First-principles data

compound & symmetry & system & method & remark & result \\
\hline
YbRbSSe & R3m & - & PBEsol+D3(BJ) & doubtful & N(E) within ~0.4 eV of E$_F$ 0.800 states/eV per atom \\
Cu$_3$Sn intermetallic & P6$_3$/mmc & - & PBE & - & N(E) within ~0.4 eV of E$_F$ 0.274 states/eV per atom \\
ordered Hf$_{0.5}$Zr$_{0.5}$ & P-3m1 & 2:2 superlattice & PBE & - & N(E) within ~0.4 eV of E$_F$ 1.009 states/eV per atom; intraband plasma frequency ω$_p$ (isotropic average) 3.820 eV; Drude ħω_p (ab-plane component) 3.848 eV; c-axis unscreened plasma energy 3.763 eV; (ρλ)_avg over directions 14.98 10⁻¹⁶ Ω m²; in-plane ρλ product 15.56 10⁻¹⁶ Ω m² \\
Zr$_2$Ta$_2$C$_2$PN & P4/mmm & 3:3 superlattice & PBEsol & - & N(E) within ~0.4 eV of E$_F$ 0.372 states/eV per atom \\
PdRh & P-3m1 & 3 + 3 superlattice & PBE & - & N(E) within ~0.4 eV of E$_F$ 1.470 states/eV per atom \\
AgAu intermetallic & P3m1 & 4:4 superlattice & PBEsol & doubtful & N(E) within ~0.4 eV of E$_F$ 0.278 states/eV per atom \\
LiSc & P4/nmm & 2 + 2 superlattice & r2SCAN & - & N(E) within ~0.4 eV of E$_F$ 1.215 states/eV per atom \\
Hf3Zr3O2 & P321 & 1 + 1 superlattice & RPBE & - & N(E) within ~0.4 eV of E$_F$ 0.601 states/eV per atom \\
Ta$_2$ZrNbSi$_3$Ge & Pm & 1:1 superlattice & LDA+SOC & - & N(E) within ~0.4 eV of E$_F$ 0.501 states/eV per atom \\
NiSi2 & Fm-3m & - & PBE & - & N(E) within ~0.4 eV of E$_F$ 0.288 states/eV per atom \\
AlAg intermetallic & Pbcm & 2:2 superlattice & r2SCAN & - & N(E) within ~0.4 eV of E$_F$ 0.239 states/eV per atom \\
MoReS$_2$TeSe & Pm & 1:1 superlattice & rev-vdW-DF2 & - & N(E) within ~0.4 eV of E$_F$ 0.433 states/eV per atom \\
HfTiNbN3 & P3m1 & - & LDA (VWN) & - & N(E) within ~0.4 eV of E$_F$ 0.379 states/eV per atom \\
platinum (Pt) & - & - & rSCAN & - & N(E) within ~0.4 eV of E$_F$ 1.501 states/eV per atom \\
Si2CGe & Pmn21 & - & PBE & - & N(E) within ~0.4 eV of E$_F$ 0.045 states/eV per atom \\
Hf$_2$Zr$_2$CN$_3$ & C2/m & 2:2 superlattice & r2SCAN & - & N(E) within ~0.4 eV of E$_F$ 0.268 states/eV per atom \\
ordered TiMo$_{0.5}$W$_{0.5}$Se$_4$ & P-6m2 & 1:1 superlattice & r2SCAN & - & N(E) within ~0.4 eV of E$_F$ 0.284 states/eV per atom \\
PtAg2Au2 & P2/m & 1 + 1 superlattice & PBEsol & - & N(E) within ~0.4 eV of E$_F$ 0.354 states/eV per atom \\
IrNiPtCu$_3$ intermetallic & P3m1 & 1:1 superlattice & AM05 & - & N(E) within ~0.4 eV of E$_F$ 0.840 states/eV per atom; degree of spin polarisation around E$_F$ -17.93 %; largest local spin magnetic moment μ$_{spin}$ 0.638 μ_B \\
Mg2CdP2 & P-4m2 & - & PBEsol & - & N(E) within ~0.4 eV of E$_F$ 0.112 states/eV per atom \\
GaAlNAs & P3m1 & - & rSCAN & - & N(E) within ~0.4 eV of E$_F$ 0.122 states/eV per atom \\
ordered Mo$_{0.5}$W$_{0.5}$Re$_3$ & P-6m2 & 2:2 superlattice & WC & - & N(E) within ~0.4 eV of E$_F$ 0.976 states/eV per atom \\
niobium molybdenum nitride (NbMoN$_2$) & P-3m1 & - & PBE & - & N(E) within ~0.4 eV of E$_F$ 0.403 states/eV per atom \\
SnSb & P6/mmm & 1 + 1 superlattice & TPSS & - & N(E) within ~0.4 eV of E$_F$ 0.547 states/eV per atom \\
ordered RuCoZnSi$_{0.5}$Ge$_{0.5}$ & P-4m2 & 1:1 superlattice & r2SCAN & - & N(E) within ~0.4 eV of E$_F$ 0.378 states/eV per atom \\
ZnPb$_4$ intermetallic & Ccce & - & PBE & doubtful & N(E) within ~0.4 eV of E$_F$ 0.476 states/eV per atom \\
ScTaRuFe intermetallic & P4mm & - & PBE & - & N(E) within ~0.4 eV of E$_F$ 0.434 states/eV per atom \\
ordered SnTe$_{0.5}$S$_{0.5}$Se & Cm & 1:1 superlattice & LDA & - & N(E) within ~0.4 eV of E$_F$ 0.266 states/eV per atom \\
Nb2Mo3W3 & R-3m & 1 + 1 superlattice & WC & - & N(E) within ~0.4 eV of E$_F$ 0.486 states/eV per atom \\
tantalum tungsten sulfide (TaWS$_4$) & P-6m2 & - & PBE & - & N(E) within ~0.4 eV of E$_F$ 0.327 states/eV per atom \\
Ru$_4$CuNi intermetallic & P-3m1 & 1:1 superlattice & r2SCAN & - & N(E) within ~0.4 eV of E$_F$ 1.128 states/eV per atom \\
ordered Hf$_{0.25}$Zr$_{0.25}$Ti$_{0.5}$N & Cm & 1:1 superlattice & r2SCAN+rVV10 & - & N(E) within ~0.4 eV of E$_F$ 0.387 states/eV per atom \\